Simulation summary

1. a shorted capacitor of polar (Pca21) Hf0.5Zr0.5O2 (001) between Ti-ended TiN(111) electrodes, 8 cation planes thick, ordered alloy, rock-salt TiN strained to fit the film, abrupt single-domain model, polarization counted from cubic fluorite, with 1/2 F added for each outermost cation at its top interface, polarized toward the top interface, at the interface that the polarization points away from: r2SCAN+rVV10 (remark: not checked against measurements) surface density of contacts between the film's O and the electrode's Ti 22.7 per nm², shortest O(film)–Ti(electrode) distance 2.08 angstrom, avg. contact length, film O to electrode Ti 2.15 angstrom, surface density of contacts between the film's Zr and the electrode's Ti 13.9 per nm², shortest Zr(film)–Ti(electrode) distance 2.91 angstrom, avg. contact length, film Zr to electrode Ti 3.47 angstrom